DFT results

AgGaSbCl [R3m], (11-20) surface, 4.4 Å film / DFT (LDA) / E$_{vac}$ − E$_{CBM}$ 3.55 eV
MgNi4S8 [R-3m], Cu substituting for Ni (site 2 of 2), 1 in 8 / SevenNet-l3i5 (machine-learned potential) / substitutional energy 0.45 eV
AlCu, slab model of the (110) surface, about 10 Å thick, with tin in place of the outermost aluminum / DFT-PBEsol / N(E) within ~0.2 eV of E$_{F}$ 0.277 states/eV per atom
ZnMgO$_{2}$ [R$\bar{3}$m] / MACE-MPA-0 (machine-learned potential) / formation enthalpy -2.13 eV per atom
trigonal Se [P3121], Sb substituting for Se, 1 in 27 / PBEsol+D3(BJ) (remark: doubtful: it relaxed to a cell whose proportions differ from the given one's by over 8%) / computed energy of the lowest unoccupied state relative to the highest occupied state 0.000 eV
BiMn [P6$_{3}$/mmc], (10$\bar{1}$0) slab, slab thickness = 3.7 Å / DFT-PBE / mean nearest-neighbor separation 2.804 Å / vertical distance between the film's topmost and bottommost nuclei 2.174 Å / minimum nearest-neighbour distance 2.804 Å
Ni$_{3}$CoHf$_{2}$Si$_{4}$ [C222] / DFT-r2SCAN / formation enthalpy -0.76 eV per atom
Sr$_{3}$LiAsO$_{6}$ [R$\bar{3}$c] / PBEsol+D3 / average electron effective mass 0.44 mₑ